| Crystal | Space group | Theory | Result |
|---|---|---|---|
| LaTe2Y | R3m, No. 160 | r2SCAN+rVV10 | interband part of Im ε(ω) at a photon energy of 0.5 eV 41; interband part of Im ε(ω) at a photon energy of 0.75 eV 57; interband part of Im ε(ω) at a photon energy of 1 eV 34; interband part of Im ε(ω) at a photon energy of 1.25 eV 17; interband part of Im ε(ω) at a photon energy of 1.5 eV 6.9; interband part of Im ε(ω) at a photon energy of 2 eV 3.9 |
| HfMg2Pd8 | C2/m, No. 12 | r2SCAN meta-GGA | volume-normalised absorption cross-section of a small spherical particle in water over 400–700 nm 15 μm²/μm³; volume-normalised absorption cross-section of a small spherical particle in water over 700–1350 nm 4.8 μm²/μm³ |
| HfTiIr2Sb2 | Pm | r2SCAN with spin–orbit coupling | spin-orbit-induced spin splitting in the valence band 0.00 meV; magnitude of the conduction-band spin splitting 0.00 meV |
| Sc4FeIn3 | P4/mmm | r2SCAN meta-GGA | 3d-projected local density of states at the Fermi level per eV per scandium atom 0.61; 3d-projected local density of states at the Fermi level per eV per iron atom 1.00; 5s-projected local density of states at the Fermi level per eV per indium atom 0.021; 5p-projected local density of states at the Fermi level per eV per indium atom 0.19 |
| C10H12N2OS2 | P-1, No. 2 | r2SCAN+rVV10 shifted to the HSE06 gap | calculated absorption threshold measured from the band-gap energy 0.16 eV; photon energy at which the direct absorption coefficient reaches 10 μm⁻¹ 3.27 eV; direct-transition absorption coefficient α(589 nm) 0.00 per μm; ideal solar conversion efficiency of a 0.5 micron thick PV cell without phonon-assisted absorption 2.4 % |
| Nb3AsTe3 | P63/m | r2SCAN meta-GGA | per-atom electron population of the occupied Te(5s) states 1.7; E_F-referenced center of mass of the occupied Te 5s partial DOS -11.85 eV; per-atom electron population of the occupied Te(5p) states 4.1; E_F-referenced center of mass of the occupied Te 5p partial DOS -3.56 eV |
| Li3Al2RhO6 | C2/m | r2SCAN shifted to the HSE06 gap | long-wavelength limit of the optical refractive index n_∞ 1.91; electronic dielectric constant 3.64; real part of the complex refractive index at 589 nm 1.94; long-wavelength birefringence 0.116; optical birefringence at 589 nm 0.127; Abbe number 40 |
| Cs2PbNb6Cl18 | R-3 | HSE06 hybrid DFT | calculated band-gap energy 1.58 eV |